Simulation summary

When a random distribution of B on the Si sublattice of Co1 Si1 (P2_13, cubic) (6.2 per 100 lattice sites, i.e. 12% of the Si sublattice, ferromagnetic initialization) is calculated with LDA on PBEsol geometries, the average local moment magnitude is 0.00 μB and the maximum absolute atomic magnetic moment is 0.07 μB.